Simulation summary

Mo4Se4Te3S, sheet / GGA-PBEsol (remark: doubtful: it includes the strain energy of another functional's geometry) / alloy formation energy referenced to the corresponding MoSeTe and MoSeS sheets 17.66 meV/atom
GeSb2STe3 (R3m) / rev-vdW-DF2 / cell length a 4.194 Å / cell length c 39.98 Å / density ρ 5.979 g/cm^3 / mean NN distance 2.899 Å / average layer-to-layer distance 13.33 Å
Al₄P₂AsSb (Pmm2) / PET-MAD-S 1.6+D3(BJ) (machine-learned potential) / E_form -0.51 eV per atom
ZrGe, slab model of the (10-10) surface, thickness ≈ 10 Å, Si substituted for the outermost Ge / GGA-PBE (remark: doubtful) / D(E) averaged from about 0.2 eV below to about 0.2 eV above EF 0.308 states/eV per atom